DFT results

| crystal | space group | case | theory | computed minimum direct band gap [eV] | measured |
|---|---|---|---|---|---|
| orthorhombic ZnGeN$_{2}$ | - | - | revPBE0 | 3.990 | band gap 3.3 eV (orthorhombic, direct) |
| Zn2GeSiN4 | I-4 | -3% biaxial strain in the (001) plane, other dimensions held | DFT (r2SCAN) | 3.456 | - |
| KTaF$_{6}$ | P4$_{2}$/mcm | - | GW (G₀W₀@HSE06) | 11.69 | - |
| RbKAu$_{4}$P$_{2}$ | I-4 | - | ωB97X | 4.828 | - |